Computed values

According to CHGNet 0.3.0 (machine-learned potential), monoclinic NiAg$_2$CuO$_4$ (P2/m, No. 10) (+0.5% biaxial strain in the (001) plane) has an energy relative to the unstrained cell of 0.304 meV/atom and a mean in-plane stress, positive in tension of 0.824 GPa. At the GFN1-xTB (tight binding) level, orthorhombic In$_4$AlP$_4$Sb (Imm2, No. 44) (-3% biaxial strain in the (001) plane) shows an energy relative to the unstrained cell of 10.79 meV/atom and a mean in-plane stress, positive in tension of -2.208 GPa. According to PET-OMAD-S (machine-learned potential), stannite Cu2ZnGeSe4 (I-42m) (+3% uniaxial strain along [110], other dimensions held) has an energy relative to the unstrained cell of 6.258 meV/atom and a uniaxial stress, positive in tension of 3.094 GPa. At the DFT-PBEsol level, cubic Cs$_2$KGaF$_6$ (Fm-3m, No. 225) (+3% uniaxial strain along [001], other dimensions held) shows an energy relative to the unstrained cell of 2.443 meV/atom and a uniaxial stress, positive in tension of 1.826 GPa.